Computed values

| formula | space group | system | functional | remark | work function [eV] | measured |
|---|---|---|---|---|---|---|
| Bi(11-20) surface | #194 | 10.7 Å film | PBEsol+D3(BJ) | doubtful | 3.7 | Bi (R-3m): work function = 4.35 eV (polycrystal) |
| UGeTe(100) surface | #139 | 6.1 Å film | DFT-PBEsol | - | 3.9 | - |
| Pd6Zn2B | - | (111) film, about 9 Å thick (on the ordered crystal's own axes), with Rh for the outermost Pd | DFT-r2SCAN | - | 4.8 | - |
| AuAg$_{4}$In(11-20) surface | #156 | 5.9 Å film | DFT-PBEsol | - | 4.4 | - |
| TiMo | Pmmn | (010) surface, 8.9 Å film | DFT-PBEsol | - | 4.5 | - |
| LaCoGe$_{2}$(001) surface | #63 | 12.6 Å film | HISS | - | 3.9 | - |
| Sc5Ru4In | P4/mmm | (101) surface, 9.4 Å film | DFT-r2SCAN | - | 3.6 | - |
| TiNbV(110) surface | #129 | 4.5 Å film | HSE12s | - | 4.4 | - |
| Ru2CoAg | P3m1 | (11-20) surface, 8.1 Å film | DFT-r2SCAN | doubtful | 4.2 | - |
| TiNbMo$_{5}$(100) surface | #42 | 7.9 Å film | optPBE-vdW | - | 4.1 | - |
| Fe$_{4}$Al$_{3}$Si(110) surface | #123 | 9.9 Å film | DFT-PBEsol | - | 4.8 | - |
| LaPd$_{8}$In$_{2}$(010) surface | #2 | 12.3 Å film | AM05 | - | 4.4 | - |
| ZrMoN(100) surface | #129 | 11.2 Å film | DFT-PBEsol | - | 3.4 | - |
| Ta$_{3}$WMn$_{2}$ | - | slab cut parallel to the (101) plane, about 12 Å thick ({310} on the underlying cubic axes), with Fe for the outermost Mn | DFT-r2SCAN | doubtful | 4.2 | - |
| Rh8In | I4/mmm | (100) surface, 8.1 Å film | DFT (LDA) | - | 4.6 | - |
| wilkmanite (Ni$_{3}$Se$_{4}$) | - | (001)-oriented surface, 5.3 Å film | DFT-r2SCAN | - | 5.4 | - |